Computed values

When Rh$_3$Sn$_2$Sb$_2$ (P2$_1$/c) is calculated with r2SCAN, the ⟨q$_{Bader}$⟩(Rh) is -0.69 e, the ⟨q$_{Bader}$⟩(Sn) is 0.64 e and the ⟨q$_{Bader}$⟩(Sb) is 0.40 e. When Sr2UVS6 (P-1) is calculated with r2SCAN shifted to the HSE06 gap, the refractive index (589 nm, 22° from c) is 3.14, the refractive index for 589 nm light polarised at an angle of 60° to the b-axis is 3.28 and the refractive index at 589 nm in a direction 23° from the a axis is 3.70. When Sc$_6$Ru$_5$Au (Immm) is calculated with r2SCAN, the rigidity modulus is 62.3 GPa, the Young's modulus is 164 GPa, the Poisson coefficient is 0.31, the crystallographic density D$_x$ is 8.07 g/cm³, the B is 147 GPa and the A^U is 0.18. We ran r2SCAN on the 119Sn Mössbauer spectrum of Mg11Ni4Sn9 (Cmmm) and found that its ⟨δ⟩ relative to CaSnO$_3$ or SnO$_2$ is 2.14 mm/s. When RbCoZnH6 (P312) is calculated with r2SCAN shifted to the HSE06 gap, the n$_∞$ is 1.87, the high-frequency dielectric constant is 3.49, the n(589 nm) is 1.91, the static electronic birefringence is 0.156, the birefringence Δn at 589 nm is 0.181 and the Abbe number is 26. We ran HSE06 on Tl3La2CeSe6 (C2/m, monoclinic) and found that its theoretical E$_g$^dir is 2.58 eV. When YPd$_2$Al$_2$ (P4/nmm) is calculated with r2SCAN (remark: metallic, and in good metals electrons carry most of the heat), the bulk/shear modulus ratio is 5.26, the v$_l$ is 4.73 km s⁻¹, the transverse sound velocity is 1.84 km s⁻¹, the v$_m$ is 2.09 km s⁻¹, the Debye temperature is 236 K and the minimum lattice thermal conductivity is 0.67 W/m-K. When C$_{15}$H$_{15}$N$_5$O$_4$ (P$\bar{1}$) is calculated with r2SCAN + SOC, the spin splitting of the valence band is 0.00 meV, the VB spin-splitting coefficient α is 0.00 eV Å, the conduction band spin-splitting energy is 0.00 meV and the conduction-band spin-splitting coefficient α is 0.00 eV Å. When RbMnBr$_2$F (P4/mmm) is calculated with r2SCAN+U+rVV10, the hole effective mass in the ab plane is 7.0 m0 and the m$_h$* along c is 3.0 m0. We ran r2SCAN on Rh3Ir5 (Pmm2) and found that its NN Rh–Rh separation is 2.69 Å, its NN Ir–Ir separation is 2.70 Å and its Rh–Ir nearest-neighbor distance is 2.70 Å. We ran r2SCAN on LaNiPdGe$_2$ (P4/nmm) and found that its bulk modulus B is 120 GPa. We ran r2SCAN on Sc$_3$Mn$_2$PtGe$_3$ (Amm2) and found that its Mn–Ge nearest-neighbor distance is 2.55 Å, its Pt–Ge nearest-neighbor distance is 2.59 Å and its Sc–Ge nearest-neighbor distance is 2.82 Å.